DFT results

Na2 O1 (Pn-3m, #224), cell parameters taken from Ag2O; RPBE (remark: without LO-TO splitting); highest optical phonon frequency at Γ 501 cm^-1
MoW3Se8, sheet, +1% biaxial strain in its plane; HSE06@PBE; EA 3.51 eV
Li5 Ni9 P7 (P-6, #174); DFT (PBE); V/N 12.2 Å3/atom
Al1 Cu2 Ga1 O4 (P-3m1, #164), (10-10) biaxial strain, ε = +3.6%; DFT (PBEsol); V/N 10.9 Å3/atom
Ca1 Cl3 Hg1 (R3c, #161); PBE+D3(BJ) (remark: doubtful: it includes the strain energy of another functional's geometry); ΔH_f -1.60 eV atom⁻¹
N2 Nb1 Ti1 (P4/mmm, #123); rVV10; V/N 10.5 Å3/atom
Cu; DFT-LDA; bulk modulus B 189 GPa [lab value: bulk modulus = 137.8 GPa]
Al1 Ga1 In2 O6 (P-6m2, #187), uniaxial [0001] strain of +2%; PBE+D4; calculated E_g^dir 1.873 eV
Ba1 Te3 Ti1 (P63/mmc, #194); DFT (PBE); DOS near E_F (about ±0.2 eV) 0.432 states/eV per atom
Bi1 Cs1 Mo2 O8 (P-3m1, #164); HSE06@PBE; calculated E_g^dir 4.907 eV
Mo1 N2 Ru1 (R-3m, #166), under an applied pressure of 6 GPa; r2SCAN meta-GGA; volume change -1.705 %
In1 Mg1 (Pm-3m, #221); WC (remark: without LO-TO splitting); highest optical phonon frequency at Γ 173 cm^-1